With RPBE//rev-vdW-DF2, we obtain for the reaction Rh(cod)(Cp)* + O* → Rh(cyclo[CCHCHCHCH])(cod)* + OH* on Rh(211) precovered with 7.9 O per nm² (1.78 nm² cell, cod: 1,5-cyclooctadiene) (remark: the surface itself rearranges; the layer rearranges into a higher form than its reference, and a lower one may exist; an adsorbate's ring lies on the surface, and has nearly left its metal) a reaction barrier referenced to the separately adsorbed reactants of 0.50 eV.
Calculations on the reaction Ir(acac)3* + H* → Ir(acac)2* + Hacac* on Ir(100) (Hacac: acetylacetone (enol), acac: acetylacetonate) with optB88-vdW//rev-vdW-DF2 (remark: the same calculation in rev-vdW-DF2 missed its lab check; only an estimate, as no saddle converged) yield a reaction barrier referenced to the separately adsorbed reactants of 2.27 eV.